{"formula": "D023 Pd3Mn", "sg": "I4/mmm", "xc": "DFT (r2SCAN)", "rms displacement along one axis at 298 K (Mn) [Å]": 0.081, "rms displacement along one axis at 298 K (Pd) [Å]": 0.075}
{"formula": "LiSr3NbO6", "sg": "R-3c", "xc": "DFT (r2SCAN)", "rms displacement along one axis at 298 K (Li) [Å]": 0.234, "rms displacement along one axis at 298 K (Sr) [Å]": 0.082, "rms displacement along one axis at 298 K (Nb) [Å]": 0.070, "rms displacement along one axis at 298 K (O) [Å]": 0.106}
{"formula": "rock-salt YSe", "sg": "Fm-3m", "xc": "DFT (r2SCAN)", "rms displacement along one axis at 298 K (Y) [Å]": 0.101, "rms displacement along one axis at 298 K (Se) [Å]": 0.087}
{"formula": "Mn3O2F4", "sg": "P42/mnm", "xc": "r2SCAN+U", "rms displacement along one axis at 298 K (Mn) [Å]": 0.079, "rms displacement along one axis at 298 K (O) [Å]": 0.095, "rms displacement along one axis at 298 K (F) [Å]": 0.102}
{"formula": "HfFe2Si2", "sg": "Pbcm", "xc": "DFT (r2SCAN)", "rms displacement along one axis at 298 K (Hf) [Å]": 0.060, "rms displacement along one axis at 298 K (Fe) [Å]": 0.064, "rms displacement along one axis at 298 K (Si) [Å]": 0.067}
{"formula": "GdLu3S6", "sg": "P21/m", "xc": "DFT (r2SCAN)", "rms displacement along one axis at 298 K (Gd) [Å]": 0.082, "rms displacement along one axis at 298 K (Lu) [Å]": 0.083, "rms displacement along one axis at 298 K (S) [Å]": 0.084}
{"formula": "barium zirconium nitride Ba4ZrN4", "sg": "P-1", "xc": "DFT (r2SCAN)", "rms displacement along one axis at 298 K (Ba) [Å]": 0.112, "rms displacement along one axis at 298 K (Zr) [Å]": 0.086, "rms displacement along one axis at 298 K (N) [Å]": 0.131}
{"formula": "potassium manganese sulfide K6MnS4", "sg": "P63mc", "xc": "r2SCAN+rVV10", "rms displacement along one axis at 298 K (K) [Å]": 0.150, "rms displacement along one axis at 298 K (Mn) [Å]": 0.114, "rms displacement along one axis at 298 K (S) [Å]": 0.127}